Computed values

## trigonal GeTiO$_4$ [P$\bar{3}$m1], +1.5% uniaxial strain along [11-20]
DFT-PBEsol results
calculated band gap: 3.0 eV